Computed values

When an isolated sheet of VSnSe4 (uniaxial strain of +2% in the sheet plane, transverse to the shortest primitive vector, no Poisson relaxation) is calculated with WC (remark: doubtful), the magnetization M is 0.1 μB per atom. When NaFeGe3O8 (P-1) is calculated with PBE+U, the magnetization M is 0.0 μB per atom. We ran DFT (PBEsol) on Fe3Co3Zn2C2 (P4mm) (+2% biaxial strain in the (001) plane) and found that its magnetization M is 0.5 μB per atom. We ran DFT (PBEsol) on TiNbO4 (I-4m2) (uniaxial strain ∥ [110]: +1.6%) and found that its magnetization M is 0.1 μB per atom. We ran DFT-LDA on La2CoAlO6 (P4/mmm) and found that its magnetization M is 0.0 μB per atom. When an isolated sheet of VSeTe (uniaxial strain of +3% in the sheet plane, transverse to the shortest primitive vector, no Poisson relaxation) is calculated with DFT (PBE), the magnetization M is 0.3 μB per atom. When Co5Rh (Pmm2) (on the lattice of Ru5Rh) is calculated with optB88-vdW, the magnetization M is 1.6 μB per atom. When WVO4 (Pmn2_1) (biaxially strained by +3% in the (010) plane) is calculated with rSCAN, the magnetization M is 0.3 μB per atom. When tetragonal perovskite PbVO3 (spins antiparallel between neighbouring (110) planes) is calculated with HSE06 hybrid DFT, the magnetization M is 0.0 μB per atom. We ran WC on MnMoPAs (P3m1) (remark: not the ground state) and found that its magnetization M is 0.4 μB per atom. When Ba4Co6SeO16 (Fmm2) is calculated with PBE+U, the magnetization M is 0.0 μB per atom. We ran DFT (PBE) on HfCoNiSi2 (I-4m2) and found that its magnetization M is 0.1 μB per atom.